DFT results

According to DFT (r2SCAN), tetragonal BeGa2S4 (I-42m) has a nearest neighbours (Be–S) of 2.12 Å and a nearest neighbours (Ga–S) of 2.29 Å.
According to DFT (r2SCAN), tetragonal UCo2Si2 (I4/mmm) has a nearest neighbours (Co–Si) of 2.29 Å and a nearest neighbours (U–Co) of 3.05 Å.
At the DFT (r2SCAN) level, Cr2Al3 (P4132) shows a nearest neighbours (Cr–Cr) of 2.46 Å and a nearest neighbours (Cr–Al) of 2.73 Å.
According to r2SCAN+rVV10, orthorhombic ZrGeTe3 (Pnma) has a nearest neighbours (Ge–Te) of 2.75 Å and a nearest neighbours (Zr–Te) of 2.89 Å.
According to r2SCAN+U, monoclinic Li2CoSnO4 (C2) has a nearest neighbours (Sn–O) of 2.03 Å, a nearest neighbours (Li–O) of 2.08 Å and a nearest neighbours (Co–O) of 2.09 Å.
At the DFT (r2SCAN) level, monoclinic KNa3Al4Ge4O16 (P2_1) shows a nearest neighbours (Al–O) of 1.74 Å, a nearest neighbours (Ge–O) of 1.74 Å, a nearest neighbours (Na–O) of 2.37 Å and a nearest neighbours (K–O) of 2.84 Å.
At the DFT (r2SCAN) level, TbNbO4 (C2/c) shows a nearest neighbours (Nb–O) of 1.85 Å and a nearest neighbours (Tb–O) of 2.33 Å.
According to r2SCAN+rVV10, Sr2BiAlTe5 (Cmc21) has a nearest neighbours (Al–Te) of 2.57 Å, a nearest neighbours (Bi–Te) of 2.98 Å and a nearest neighbours (Sr–Te) of 3.34 Å.